First-principles data

C at the (20-21)[1-210] symmetric tilt grain boundary in hcp Ru, interstitial, 1.39 solute atoms per nm² by r2SCAN + Landauer transport (remark: this method missed its lab check on pure metals' clean boundaries; may not be converged) => impurity-induced excess boundary resistance (resistance × area) -0.034 fΩ m², RA 0.432 fΩ m², electron reflection coefficient R (mean) 39.4 %, Landauer conductance per unit area 0.9108 ×10¹⁵ S/m²
N at the Σ5 (310)[001] symmetric tilt grain boundary of Ir (fcc), interstitial site, solute coverage 1.07 atoms/nm² by r2SCAN + Landauer transport (remark: this method missed its lab check on pure metals' clean boundaries; may not be converged) => impurity-induced excess boundary resistance (resistance × area) -0.001 fΩ m², RA 0.788 fΩ m², electron reflection coefficient R (mean) 61.7 %, Landauer conductance per unit area 0.7829 ×10¹⁵ S/m²
Ti solutes at the symmetric Σ3 (111)[1-10] tilt boundary in bcc Mo, substitutional at Mo site, 1.45 solute atoms/nm² by r2SCAN + Landauer transport (remark: this method missed its lab check on pure metals' clean boundaries; the solute hardly binds there; the solute's site lies off the boundary plane; may not be converged) => impurity-induced excess boundary resistance (resistance × area) -0.009 fΩ m², RA 0.777 fΩ m², electron reflection coefficient R (mean) 48.5 %, Landauer conductance per unit area 0.6235 ×10¹⁵ S/m²
interstitial B solute at the (110) twin interface in NiSi with the MnP structure, 2.94 solute atoms/nm² by LAK + Landauer transport (remark: the same calculation in r2SCAN missed its lab check on pure metals' clean boundaries; may not be converged) => impurity-induced excess boundary resistance (resistance × area) -0.090 fΩ m², RA 1.09 fΩ m², electron reflection coefficient R (mean) 39.6 %, Landauer conductance per unit area 0.3622 ×10¹⁵ S/m²
Ti impurity at the fcc Rh Σ9 (221)[1-10] symmetric tilt GB, substitutional at Rh site, 1.15 solute atoms/nm² by r2SCAN + Landauer transport (remark: this method missed its lab check on pure metals' clean boundaries; may not be converged) => impurity-induced excess boundary resistance (resistance × area) 0.052 fΩ m², RA 0.456 fΩ m², electron reflection coefficient R (mean) 50.8 %, Landauer conductance per unit area 1.112 ×10¹⁵ S/m²
Si-substituted Σ5 (310)[001] STGB (Ni site) of CsCl-type NiAl, 1.29 solute atoms/nm² by PBEsol + Landauer transport (remark: the same calculation in r2SCAN missed its lab check on pure metals' clean boundaries; may not be converged) => impurity-induced excess boundary resistance (resistance × area) 0.115 fΩ m², RA 0.671 fΩ m², electron reflection coefficient R (mean) 40.3 %, Landauer conductance per unit area 0.6007 ×10¹⁵ S/m²
Ti at the Σ13 (320)[001] symmetric tilt grain boundary in fcc Cu, substituting for Cu, 1.45 solute atoms per nm² by r2SCAN + Landauer transport (remark: this method missed its lab check on pure metals' clean boundaries; may not be converged) => impurity-induced excess boundary resistance (resistance × area) 0.227 fΩ m², RA 0.344 fΩ m², electron reflection coefficient R (mean) 28.6 %, Landauer conductance per unit area 0.8324 ×10¹⁵ S/m²
W substituting for Al at the Σ5 (310)[001] symmetric tilt grain boundary in CsCl-type RuAl, 1.18 solute atoms per nm² by PBEsol + Landauer transport (remark: the same calculation in r2SCAN missed its lab check on pure metals' clean boundaries; the solute hardly binds there; the solute's site lies off the boundary plane; may not be converged) => impurity-induced excess boundary resistance (resistance × area) 0.040 fΩ m², RA 2.29 fΩ m², electron reflection coefficient R (mean) 75.0 %, Landauer conductance per unit area 0.3277 ×10¹⁵ S/m²
Si substituting for Sc at the Σ3 (112)[1-10] symmetric tilt grain boundary in L12 Al3Sc, 1.22 solute atoms per nm² by PBEsol + Landauer transport (remark: the same calculation in r2SCAN missed its lab check on pure metals' clean boundaries; may not be converged) => impurity-induced excess boundary resistance (resistance × area) 0 fΩ m², RA 1.74 fΩ m², electron reflection coefficient R (mean) 49.5 %, Landauer conductance per unit area 0.2850 ×10¹⁵ S/m²
asymmetric (-5 -3 4)/(-3 2 1) boundary between θ-CuAl2 grains misoriented by 31° with oxygen in interstitial boundary sites, stability rank 2 (of 88 sites, from the most stable down) by ML interatomic potential, 0.91 solute atoms per nm² of area by r2SCAN + Landauer transport (remark: this method missed its lab check on pure metals' clean boundaries) => impurity-induced excess boundary resistance (resistance × area) 0.061 fΩ m², RA 1.06 fΩ m², average reflection probability R for electrons incident from the (-5 -3 4) grain 50.9 %, average reflection probability R for electrons incident from the (-3 2 1) grain 49.3 %, Landauer conductance per unit area 0.4726 ×10¹⁵ S/m²
Cu substituting for Co at the Σ5 (310)[001] symmetric tilt grain boundary in fluorite CoSi2, 1.12 solute atoms/nm² by LAK + Landauer transport (remark: the same calculation in r2SCAN missed its lab check on pure metals' clean boundaries; a lower structure may exist; may not be converged) => impurity-induced excess boundary resistance (resistance × area) 0.020 fΩ m², RA 2.50 fΩ m², electron reflection coefficient R (mean) 66.3 %, Landauer conductance per unit area 0.2655 ×10¹⁵ S/m²
C54 TiSi2 (131) twin boundary with P substituting for Si, solute loading 1.37 atoms nm⁻², a the shortest axis, c the longest by r2SCAN + Landauer transport (remark: this method missed its lab check on pure metals' clean boundaries; may not be converged) => impurity-induced excess boundary resistance (resistance × area) -0.020 fΩ m², RA 1.92 fΩ m², electron reflection coefficient R (mean) 54.5 %, Landauer conductance per unit area 0.2834 ×10¹⁵ S/m²